DFT results

| compound | symmetry | case | theory | remark | result |
|---|---|---|---|---|---|
| PdFeSrGe2 | I-4m2 | - | PBEsol | - | volume 18.6 Å³ per atom |
| NbTa5N6 | Pm | neutral vacant nitrogen site (Vac_N) (site 1 of 6), 24-atom host supercell | PBEsol | - | density of states within about 0.4 eV of the Fermi level 0.228 states/eV per atom |
| ordered Mo0.5W0.5S2 | P-6m2 | neutral interstitial molybdenum (Mo_i), -1% biaxial (0001) strain, 24-atom supercell, elemental reference states | MACE-MPA-0 (machine-learned potential) | doubtful: it includes the strain energy of another functional's geometry | formation energy 1.43 eV |
| AgCo | P63/mmc | - | PET-OMat-S (machine-learned potential) | - | formation energy 0.44 eV per atom |
| ordered Mg0.5Cd0.25Zn0.25S | R3m | neutral antisite magnesium on the zinc sublattice (Mg_Zn), relative to the pure elements, supercell of 32 atoms | vdW-DF2 | doubtful: it includes the strain energy of another functional's geometry | formation energy -1.36 eV |
| Sn3Ge2Si | P3m1 | neutral vacant silicon site (Vac_Si), relative to the pure elements, supercell of 24 atoms | PET-OMAD-S (machine-learned potential) | - | formation energy -0.06 eV |
| α-quartz germanium dioxide | - | (0001) surface, 7.7 Å slab | PBE | - | mean distance to the nearest neighbour 1.771 Å; distance between the film's outermost nuclei 5.629 Å; shortest distance between two atoms 1.741 Å |
| In3Se2S | Cm | nanosheet, layer count 2 | HSE06@PBE | - | computed smallest direct gap 1.872 eV |
| GaAlSb2 | Cm | (010) surface, 8.4 Å film | PBE | - | work function 4.49 eV |
| HfNF | P-1 | (001) surface, 10.6 Å slab | PBE | - | mean distance to the nearest neighbour 2.055 Å; distance between the film's outermost nuclei 10.06 Å; shortest distance between two atoms 1.953 Å |
| TaMn2Al | Fm-3m | (110) surface, 4.2 Å film | PBEsol | - | density of states within about 0.2 eV of the Fermi level 0.827 states/eV per atom; spin polarisation near the Fermi level -32.21 %; largest spin moment on one atom 1.900 μB |
| ZrTiNO | R3m | - | r2SCAN | - | lattice constant a 3.123 Å; lattice constant c 15.57 Å |